First-principles data

monoclinic Sr12Ca4BiAs3Te10 in Pm, (1 0 -2) surface by r²SCAN+rVV10 => surface energy per unit area 0.56 J/m^2
hexagonal Ca2IrSi3 in P6/mmm, (10-11) surface by r²SCAN => surface energy per unit area 1.10 J/m^2
cubic Ca7PbO8 in Fm-3m, (1 0 0) surface by r²SCAN => surface energy per unit area 0.63 J/m^2
monoclinic Sr4Ti4Ge5O22 in P21/c, (1 0 -1) surface by r²SCAN => surface energy per unit area 1.10 J/m^2